Simulation summary

r²SCAN predicts that rhombohedral MnCo₂Al₄ (R3̄m) has a width of the photon-energy interval showing hyperbolic behaviour of 0.33 eV, a chroma √(a*² + b*²) of 10, a L* value of 74, a CIE a* of 3, a b* of 9 and a minimum plasma frequency over polarization directions of 1.32 eV. strained cells' levels (r²SCAN, without spin-orbit coupling) gives tetragonal AgZn₂InTe₄ (I4̄2m) a deformation potential constant E_1 for electrons of 6.1 eV. Boltzmann equation in PBEsol predicts that tetragonal GaAlP₂ (P4̄m2) (temperature: 300, grain: 20) has a PBEsol-BTE ⟨κ_lat⟩ at 300 K of 46.14 W/(m·K), a lowest directional κ_L at 300 K from the PBEsol phonon Boltzmann transport equation of 39.60 W/(m·K), a ratio of highest to lowest directional lattice thermal conductivity at 300 K from the Boltzmann transport equation with PBEsol of 1.25, a mean relative phonon linewidth at 300 K (BTE, PBEsol) of 0.59 %, a fraction of lattice thermal conductivity due to wave-like tunneling at 300 K from the Boltzmann transport equation with PBEsol of 0.14 % and a directionally averaged κ_L at 300 K for 20 nm grains from the PBEsol phonon BTE of 6.77 W/(m·K). Boltzmann equation in the hybrid HSE06 gives C-type yttrium oxide a κ_C/(κ_P + κ_C) at 300 K (phonon BTE, HSE06) of 7.09 %, a κ_ph anisotropy ratio (max/min, 300 K, HSE06-BTE) of 1.00, a lowest principal lattice thermal conductivity κ_lat at T = 300 K with the HSE06 hybrid functional of 12.93 W/(m·K), a mean frequency-normalised phonon linewidth at 300 K from HSE06 Boltzmann transport of 1.37 % and a direction-averaged lattice thermal conductivity κ_lat at 300 K from the HSE06 phonon BTE of 12.93 W/(m·K). In the lab, Y2O3 (Ia-3) shows a thermal conductivity of 13.4 W/(m K) (single crystal, 298 K). HSE06 gives trigonal Rb₂AgRhCl₆ (P3̄m1) a calculated band gap E_g of 2.77 eV. HSE06 gives GaAl4Sb5 (R3m) a calculated band gap E_g of 1.33 eV. Experiment gives Al0.8Ga0.2Sb (alloy, F-43m) a band gap of 1.49 eV (300 K, cast ingot, p-type 8.6e17 to 2.8e18 cm-3, optical). r²SCAN predicts that fergusonite lutetium tantalate (C2/c) has a magnetic moment of 0.00 Bohr magnetons per atom. r²SCAN gives hexagonal YMn₆Ge₆ (P6/mmm) an average volume per atom of 14.6 Å³ per atom. rev-vdW-DF2 gives trigonal Pb₂La₄Cl₃ (P3̄m1) a theoretical density of 6.28 g/cm^3, a formation energy with respect to competing phases of 110 meV per atom and a total DOS at the Fermi energy of 0.36 per eV per atom. r²SCAN+DMFT at 600 K with a fixed double counting gives tetragonal triiron boride (I4̄) a DMFT luminous transmittance of a 10 nm thick metallic film of 19 %, an energy gap of the paramagnetic phase in the DMFT optical-response calculation of 0.0 eV, a conductivity spectral weight from 0 to 0.5 eV in DMFT, normalised to its band-theory value of 89 %, a DMFT-calculated linear absorption coefficient for 5000 nm light of 34.9 per μm, a DMFT reflectance at 5000 nm of 87 % and a DMFT solar absorptance of a flat surface of 34 %. HSE06 predicts that monoclinic lead orthovanadate (Pb₃V₂O₈) (C2) has a ΔE_f of -1.91 eV per atom. Measurements on Pb3V2O8 (P21/c) find a formation enthalpy of -2374 kJ/mol (298 K). rev-vdW-DF2 gives trigonal PdTeSe (P3m1) a ΔE_f of -0.33 eV per atom.